DFT results

Task: estimate the RPA@r²SCAN result for Nb2SSe [#25] (1 + 1 superlattice).
Answer: heat of formation -0.93 eV atom⁻¹

Q: What does PBEsol give for GeOPt [#29]?
A: The heat of formation is -0.86 eV atom⁻¹.

Q: What does rMS-RPBEl give for FeGaIrTi [#216]?
A: The heat of formation is -0.69 eV atom⁻¹.

Q: What does MS2 give for delafossite AlCuO2 [#166]?
A: The heat of formation is -2.22 eV atom⁻¹.